crystal, symmetry, theory, remark, mixing energy relative to ZrS2 and HfS2 in the C2/m structure [meV/atom]
hafnium zirconium sulfide (HfZr2S6), No. 12, r²SCAN+D3(BJ)-ATM, doubtful: it includes the strain energy of another functional's geometry, -0.209